Computed values

According to HISS, an O-Hf2 dangling bond near the amorphous-HfO2/monolayer-MoS2 heterointerface (1.2 Å into the amorphous HfO2 from interface 1) (remark: one site in one model; the same calculation in HSE06 missed its lab check) has an E_t − E_V (0/-1, ML MoS2) of 0.61 eV. At the ωB97M-V//ωB97X-D3(BJ) level, the gas-phase dissociative electron attachment e⁻ + BF2(OH) → BF2 + OH⁻ (remark: not checked against measurements) shows a thermochemical threshold E_th(0 K) of 4.77 eV. According to GGA-PBEsol, P42/nmc tetragonal Hf0.5Zr0.5O2, Al on 6.25% of cation sites, compensating O vacancies on 1.56% of O sites (clamped to the polar phase's (001) plane at -2% biaxial strain, in its own lowest orientation, one quasi-random Hf15Zr15Al2O63 cell) (remark: not checked against measurements) has an average ion-clamped dielectric constant ε_∞ of 5.27. According to r²SCAN, an In atom (bonded to 6 O; 2.90 Å from the defect) at an O vacancy holding two H (charge +2; as one H on metal and a hydroxyl; the missing O was bonded to 2 In, 1 Ga and 1 Zn; nearest metals Ga at 1.7 Å, Zn at 2.0 Å, In at 2.6 Å, In at 2.9 Å and Ga at 3.1 Å) in a-InGaZnO4 (low density, 5.53 g/cc) (remark: such values missed their lab check, which had only other elements; a learned potential made the glass) has a ¹¹⁵In quadrupolar coupling constant C_Q of -200 MHz and an electric field gradient asymmetry parameter of 0.85. At the LAK on r2SCAN geometries level, the 108 O atoms in a-Ga2O3 (defect-free, quenched sample 3) (remark: such values missed their lab check; a learned potential made the glass) shows a mean abs(C_Q) of O-17 over all sites of 4.75 MHz, a ⟨abs(C_Q)⟩ of ¹⁷O over the 96 sites with 3 metal–O bonds each of 4.93 MHz and a ⟨abs(C_Q)⟩ of ¹⁷O over the 11 sites with 4 metal–O bonds each of 3.11 MHz. According to harmonic transition-state theory on r2SCAN+rVV10//rev-vdW-DF2, the elementary step HCl* → Cl* + H* on O/Ir(111) (O precoverage 5.8 nm⁻²) (1.03 nm² cell) (remark: the same calculation in rev-vdW-DF2 missed its lab check on clean surfaces' barriers) has a common logarithm of the rate constant of the back reaction in s⁻¹ per site, at 300 °C and unit coverages of 5.2. At the LDA on r2SCAN+rVV10 geometries level, a free-standing (111) film of 5 cation layers cut from monoclinic (P21/c) HfO2 (with 3 NH3 taken up on each face per 49 Å² cell) (remark: not checked against measurements; sensitive to the arrangement of H) shows an absolute vacuum-level difference between the two surfaces of 0.01 eV. At the HSE06-D3(BJ)//r2SCAN+rVV10 with a CCSD(T) cluster correction level, the reaction O-AlMe2* + OH → O-AlMe(OH)* + Me (ligand's substitution by a radical; following O-H* + AlMe3 → O-AlMe2* + CH4; the grafted Al is bonded to one O and one OH of the surface) on low-cristobalite SiO2(101) carrying 4.9 single (Q³) SiOH groups per 100 Å² (1.63 nm² cell) (remark: not checked against measurements) shows a ΔE‡ relative to separated reactants of -1.99 eV, a reverse barrier (from an intermediate) of 0.51 eV and a largest energy rise from any state to any later state along the reaction coordinate, including product desorption of 0.20 eV. According to r²SCAN, wurtzite AlN with In on 16.7% of the cation sites ((0001) film at 0% biaxial strain, one quasi-random Al40In8N48 cell, single domain) (remark: not checked against measurements) has an elastic stiffness coefficient c11 (Voigt notation) of 363 GPa, an elastic stiffness coefficient c12 (Voigt notation) of 132 GPa, an elastic stiffness coefficient c13 (Voigt notation) of 104 GPa, an elastic stiffness coefficient c33 (Voigt notation) of 359 GPa and an elastic stiffness coefficient c44 (Voigt notation) of 105 GPa. According to GGA-PBEsol, polar orthorhombic (Pca21) ZrO2 with Be on 3.12% of the cation sites and compensating vacancies on 1.56% of the O sites (stress-free, one quasi-random Zr31BeO63 cell, single domain, axis 1 the long one and 3 along the polarization as counted from fluorite) (remark: not checked against measurements; uncertain, as one strain is very soft) has a d33 of -11.7 pm/V, a d31 of 5.7 pm/V, a d32 of -9.6 pm/V, a d15 of 8.8 pm/V and a d24 of 16.3 pm/V. According to r²SCAN, the Al PKA in AlN (P63mc) (wurtzite structure, bonded to 4 N, 192-atom cell at 0 K, kicked along [-0.51 0.89 -0.38 -1], 42° from pointing at a bonded neighbour, on a line that passes 0.5 Å from the N atom 4.3 Å ahead, one trajectory after a recoil of 51.4 eV) (remark: not checked against measurements) has a stored energy of the relaxed damage of 11.64 eV. According to RPBE//rev-vdW-DF2, the reaction CH3NCNCH3* → CH3NCNCH2* + H* on Si-terminated CoSi2(111) (remark: not checked against measurements) has a ΔE_r (each adsorbed species calculated separately) of 0.90 eV.